Computed values

## Pt2Pd3Si4 (No. 156)
WC results
remark: doubtful: it includes the strain energy of another functional's geometry
energy of formation: -0.36 eV per atom

## Cu2AgInTiSe4 (No. 111)
DFT (r2SCAN) results
energy of formation: -0.56 eV per atom